Calculated properties

- K3Tl3SnO8 [R-3m]: r2SCAN K c-axis RMS displacement at 298 K 0.100 Å, root mean square atomic displacement (K, ⊥ c, 298 K) 0.133 Å, Tl c-axis RMS displacement at 298 K 0.103 Å, root mean square atomic displacement (Tl, ⊥ c, 298 K) 0.071 Å, Sn c-axis RMS displacement at 298 K 0.081 Å, root mean square atomic displacement (Sn, ⊥ c, 298 K) 0.067 Å
- NaBaP3O9 [P2_12_12_1]: r2SCAN √⟨u_a²⟩ of Na at 298 K 0.133 Å, root-mean-square displacement of sodium atoms along b at 298 K 0.145 Å, Na c-axis RMS displacement at 298 K 0.106 Å, √⟨u_a²⟩ of Ba at 298 K 0.105 Å, root-mean-square displacement of barium atoms along b at 298 K 0.097 Å, Ba c-axis RMS displacement at 298 K 0.096 Å
- YCuSeS [P3m1]: r2SCAN S c-axis RMS displacement at 298 K 0.084 Å, root mean square atomic displacement (S, ⊥ c, 298 K) 0.095 Å
- CsLiSeO4 [P31c]: r2SCAN Cs c-axis RMS displacement at 298 K 0.135 Å, root mean square atomic displacement (Cs, ⊥ c, 298 K) 0.145 Å, Li c-axis RMS displacement at 298 K 0.133 Å, root mean square atomic displacement (Li, ⊥ c, 298 K) 0.138 Å, Se c-axis RMS displacement at 298 K 0.099 Å, root mean square atomic displacement (Se, ⊥ c, 298 K) 0.111 Å
- CaAuAs [P6_3/mmc]: r2SCAN Ca c-axis RMS displacement at 298 K 0.103 Å, root mean square atomic displacement (Ca, ⊥ c, 298 K) 0.116 Å, Au c-axis RMS displacement at 298 K 0.131 Å, root mean square atomic displacement (Au, ⊥ c, 298 K) 0.104 Å, As c-axis RMS displacement at 298 K 0.139 Å, root mean square atomic displacement (As, ⊥ c, 298 K) 0.090 Å
- N-melilite (Y2Si3O3N4): r2SCAN N c-axis RMS displacement at 298 K 0.071 Å, root mean square atomic displacement (N, ⊥ c, 298 K) 0.080 Å
- NiMnS4 [C2/m]: r2SCAN+rVV10 √⟨u_a²⟩ of Ni at 298 K 0.099 Å, root-mean-square displacement of nickel atoms along b at 298 K 0.073 Å, Ni c-axis RMS displacement at 298 K 0.076 Å, √⟨u_a²⟩ of Mn at 298 K 0.103 Å, root-mean-square displacement of manganese atoms along b at 298 K 0.076 Å, Mn c-axis RMS displacement at 298 K 0.083 Å
- CsDyCdSe3 [Cmcm]: r2SCAN+rVV10 √⟨u_a²⟩ of Cs at 298 K 0.142 Å, root-mean-square displacement of cesium atoms along b at 298 K 0.131 Å, Cs c-axis RMS displacement at 298 K 0.184 Å, √⟨u_a²⟩ of Dy at 298 K 0.091 Å, root-mean-square displacement of dysprosium atoms along b at 298 K 0.123 Å, Dy c-axis RMS displacement at 298 K 0.094 Å
- BaSr2GaO4F [I4/mcm]: r2SCAN Ba c-axis RMS displacement at 298 K 0.080 Å, root mean square atomic displacement (Ba, ⊥ c, 298 K) 0.088 Å, Sr c-axis RMS displacement at 298 K 0.077 Å, root mean square atomic displacement (Sr, ⊥ c, 298 K) 0.073 Å, Ga c-axis RMS displacement at 298 K 0.058 Å, root mean square atomic displacement (Ga, ⊥ c, 298 K) 0.071 Å
- Ca2LaInTe4 [P2/m]: r2SCAN+rVV10 √⟨u_a²⟩ of Ca at 298 K 0.121 Å, root-mean-square displacement of calcium atoms along b at 298 K 0.113 Å, Ca c-axis RMS displacement at 298 K 0.123 Å, √⟨u_a²⟩ of La at 298 K 0.107 Å, root-mean-square displacement of lanthanum atoms along b at 298 K 0.095 Å, La c-axis RMS displacement at 298 K 0.113 Å
- LaAuO3 [Pbcm]: r2SCAN √⟨u_a²⟩ of O at 298 K 0.091 Å, root-mean-square displacement of oxygen atoms along b at 298 K 0.089 Å, O c-axis RMS displacement at 298 K 0.079 Å
- Cu2CdSnTe4 [I-42m]: r2SCAN+rVV10 Te c-axis RMS displacement at 298 K 0.113 Å, root mean square atomic displacement (Te, ⊥ c, 298 K) 0.115 Å
- LaMg2TaN4 [Pmn21]: r2SCAN √⟨u_a²⟩ of La at 298 K 0.073 Å, root-mean-square displacement of lanthanum atoms along b at 298 K 0.093 Å, La c-axis RMS displacement at 298 K 0.085 Å, √⟨u_a²⟩ of Mg at 298 K 0.082 Å, root-mean-square displacement of magnesium atoms along b at 298 K 0.079 Å, Mg c-axis RMS displacement at 298 K 0.084 Å
- SrCo3(PO4)3 [Imma]: r2SCAN+U √⟨u_a²⟩ of Sr at 298 K 0.090 Å, root-mean-square displacement of strontium atoms along b at 298 K 0.100 Å, Sr c-axis RMS displacement at 298 K 0.074 Å, √⟨u_a²⟩ of Co at 298 K 0.069 Å, root-mean-square displacement of cobalt atoms along b at 298 K 0.067 Å, Co c-axis RMS displacement at 298 K 0.078 Å
- BaCaMgSbAs [Cmc21]: r2SCAN+rVV10 √⟨u_a²⟩ of Ba at 298 K 0.113 Å, root-mean-square displacement of barium atoms along b at 298 K 0.101 Å, Ba c-axis RMS displacement at 298 K 0.112 Å, √⟨u_a²⟩ of Ca at 298 K 0.111 Å, root-mean-square displacement of calcium atoms along b at 298 K 0.110 Å, Ca c-axis RMS displacement at 298 K 0.096 Å
- CaH2P2O7 (calcium dihydrogen pyrophosphate) [C2/c]: r2SCAN √⟨u_a²⟩ of P at 298 K 0.088 Å, root-mean-square displacement of phosphorus atoms along b at 298 K 0.086 Å, P c-axis RMS displacement at 298 K 0.099 Å, √⟨u_a²⟩ of O at 298 K 0.120 Å, root-mean-square displacement of oxygen atoms along b at 298 K 0.105 Å, O c-axis RMS displacement at 298 K 0.129 Å
- MnFeB2 [Amm2]: r2SCAN √⟨u_a²⟩ of B at 298 K 0.058 Å, root-mean-square displacement of boron atoms along b at 298 K 0.065 Å, B c-axis RMS displacement at 298 K 0.064 Å
- TiNiSi-type LaPtSn: r2SCAN √⟨u_a²⟩ of La at 298 K 0.089 Å, root-mean-square displacement of lanthanum atoms along b at 298 K 0.099 Å, La c-axis RMS displacement at 298 K 0.094 Å, √⟨u_a²⟩ of Pt at 298 K 0.107 Å, root-mean-square displacement of platinum atoms along b at 298 K 0.089 Å, Pt c-axis RMS displacement at 298 K 0.092 Å
- PtAu2F8 [P-1]: r2SCAN+rVV10 √⟨u_a²⟩ of Pt at 298 K 0.092 Å, root-mean-square displacement of platinum atoms along b at 298 K 0.094 Å, Pt c-axis RMS displacement at 298 K 0.092 Å, √⟨u_a²⟩ of Au at 298 K 0.082 Å, root-mean-square displacement of gold atoms along b at 298 K 0.103 Å, Au c-axis RMS displacement at 298 K 0.101 Å
- Sr2Mn3(HPO4)2(PO4)2 [P2_1/c]: r2SCAN+U √⟨u_a²⟩ of H at 298 K 0.134 Å, root-mean-square displacement of hydrogen atoms along b at 298 K 0.160 Å, H c-axis RMS displacement at 298 K 0.139 Å, √⟨u_a²⟩ of P at 298 K 0.079 Å, root-mean-square displacement of phosphorus atoms along b at 298 K 0.084 Å, P c-axis RMS displacement at 298 K 0.072 Å
- Ba2ZnBiP [P21/m]: r2SCAN+rVV10 √⟨u_a²⟩ of Ba at 298 K 0.133 Å, root-mean-square displacement of barium atoms along b at 298 K 0.107 Å, Ba c-axis RMS displacement at 298 K 0.113 Å, √⟨u_a²⟩ of Zn at 298 K 0.115 Å, root-mean-square displacement of zinc atoms along b at 298 K 0.123 Å, Zn c-axis RMS displacement at 298 K 0.130 Å
- KNaGeO3 [Pna21]: r2SCAN √⟨u_a²⟩ of K at 298 K 0.130 Å, root-mean-square displacement of potassium atoms along b at 298 K 0.118 Å, K c-axis RMS displacement at 298 K 0.152 Å, √⟨u_a²⟩ of Na at 298 K 0.119 Å, root-mean-square displacement of sodium atoms along b at 298 K 0.103 Å, Na c-axis RMS displacement at 298 K 0.113 Å
- La3OsO7 [Cmcm]: r2SCAN √⟨u_a²⟩ of O at 298 K 0.096 Å, root-mean-square displacement of oxygen atoms along b at 298 K 0.109 Å, O c-axis RMS displacement at 298 K 0.081 Å
- BaAg2Sn2 [I4/mmm]: r2SCAN Ba c-axis RMS displacement at 298 K 0.134 Å, root mean square atomic displacement (Ba, ⊥ c, 298 K) 0.103 Å, Ag c-axis RMS displacement at 298 K 0.134 Å, root mean square atomic displacement (Ag, ⊥ c, 298 K) 0.173 Å, Sn c-axis RMS displacement at 298 K 0.150 Å, root mean square atomic displacement (Sn, ⊥ c, 298 K) 0.134 Å